Compound, System, Functional, Remark, Change in electron barrier height at the top interface relative to the stoichiometric interface [eV]
a shorted capacitor of polar (Pca21) ZrO2 (001) between W(110) electrodes, "8 cation planes thick, bcc W strained to fit the film, abrupt single-domain model, polarization counted from cubic fluorite, with 1 O added for each outermost cation at its top interface, polarized away from the top interface", TASK on r2SCAN+rVV10 geometries, not checked against measurements, 0.44
polar o-phase (Pca21) Hf0.5Zr0.5O2 (111) layer between two grounded Rh (111) contacts, "6 cation planes thick, ordered alloy, fcc Rh strained to fit the film, abrupt single-domain model, polarization counted from cubic fluorite, with 1/2 O removed and 1/2 N added for each outermost cation at its top interface, polarized toward the top interface", PBEsol on r2SCAN+rVV10 geometries, not checked against measurements, -0.38